Calculated properties

SnS-type SnSiSeTe monolayer with Si and Te on top and Sn and Se on the bottom, lowest of a structure search in a 3×1 supercell, clamped to the polar lattice, symmetry P1 / r2SCAN+rVV10 (remark: not checked against measurements; only roughly relaxed, and may have returned to the polar or another known form) / magnitude of the potential step across it: 0.44 V / thickness measured from the bottom atomic plane to the top atomic plane: 5.13 Å